Calculated properties

| Crystal | Space group | Functional | Result |
|---|---|---|---|
| Sr6CrRu2O12 | C2/m | r2SCAN+U | Fermi-level density of states 0.34 per eV per atom |
| Ni2TiGa intermetallic | P63/mmc, hexagonal | r2SCAN | mean atoms-in-molecules (AIM) basin volume for Ni 14.1 Å3; mean atoms-in-molecules (AIM) basin volume for Ti 10.0 Å3; mean atoms-in-molecules (AIM) basin volume for Ga 13.8 Å3 |